ordered W0.6Mo0.4S2 in Cm by r²SCAN+D3(BJ)-ATM (remark: doubtful: it includes the strain energy of another functional's geometry) → heat of formation -1.02 eV per atom
AlGa2Sc4BN8 in P1 by r2SCAN → heat of formation -1.28 eV per atom
Al4Fe5Si in P4/mmm by PBEsol → heat of formation -0.43 eV per atom
PdSr2Ba3 in Immm by SevenNet-l3i5 (machine-learned potential) → heat of formation -0.22 eV per atom